Computed values

Formula, Symmetry, Case, measured, Method, Remark, Result
NbMoCr2Al2C2, P3m1, "neutral Mo vacancy, 32-atom cell, from the pure elements", -, PET-OMAD-S (machine-learned potential), -, defect formation enthalpy ΔH_f 2.29 eV
Cs2NaInF6, Fm-3m, "Li substituting for Na, 1 in 4", -, SevenNet-0 (machine-learned potential), -, substitution energy E_sub 0.17 eV
marcasite-type FeSe2, Pnnm, -, formation enthalpy -108.7 kJ/mol (298 K), GGA-PBE, doubtful, heat of formation -0.36 eV atom⁻¹
VO2, -, "slab cut parallel to the (100) plane, t ≈ 11 Å, outermost O atoms replaced with S", -, PW91, -, magnetic moment 0.33 μB per atom
orthorhombic ordered NiGe0.5Si0.5, No. 31, "(1 0 0) face, 6.8 Å thick layer", -, GGA-PBEsol, doubtful: it includes the strain energy of another functional's geometry, surface energy σ 1.88 J/m²
monoclinic ordered Mg0.5Cd0.5Cl2, No. 12, "two-dimensional crystal, layer count 3", -, MACE-MPA-0+D3(BJ) (machine-learned potential), -, cleavage energy E_cl 0.22 J/m²
GeSb2Te4, R3m, "neutral Sb vacancy (site 2 of 2), 28-atom cell", -, rev-vdW-DF2, -, average nearest-neighbor outward relaxation at the defect site -0.056 Å; maximum displacement of a host atom from its unrelaxed position 0.400 Å
Heusler TiCo2Mn, Fm-3m, "(110) surface, 8.3 Å film", -, GGA-PBE, doubtful, electronic DOS in a window of about ±0.2 eV centered on the Fermi energy 0.768 states/eV per atom; spin polarization near E_F -12.17 %; maximum atom-resolved spin moment 3.373 μB
orthorhombic ordered Sn0.25Si0.75, No. 42, "(0 1 0) face, 4.8-Å-thick slab passivated with hydrogen", -, r2SCAN meta-GGA, -, film thickness t between the outermost non-hydrogen atom centers 3.506 Å; d_min (non-H atoms only) 2.363 Å
Ti5Al2C3 MAX phase, -, "neutral Al_Ti (site 3 of 3), 40-atom supercell, elemental reference states", -, r2SCAN meta-GGA, doubtful: it includes the strain energy of another functional's geometry, defect formation enthalpy ΔH_f 1.75 eV
tetragonal Hf4C3N, No. 123, "O_N, biaxial ε_∥ = +1.6% on (001), doping level 1/4", -, GGA-PBE, doubtful, substitution energy E_sub -1.71 eV
TiO2-B, -, "(1 1 0) face, 3.6 Å thick layer", "TiO2 (TiO2 (B), C2/m): band gap 3.0 eV (n-type)", HSEsol, -, calculated bandgap 4.75 eV
hexagonal ZrWN2, No. 187, "(11-20) face, 3.6 Å thick layer", -, GGA-PBE, -, calculated bandgap 0.00 eV
Nb2AlGa5, Cmmm, -, -, GGA-PBE, -, calculated bandgap 0.00 eV
Cu2ZnSiSe4, I-4, "Ga substituting for Zn, 1 in 4", -, r2SCAN meta-GGA, -, substitution energy E_sub 1.56 eV
Li5TaO5, C2/m, "neutral Ta-on-Li antisite (site 2 of 3), 33-atom cell, from the pure elements", -, WC, doubtful: it includes the strain energy of another functional's geometry, defect formation enthalpy ΔH_f 4.15 eV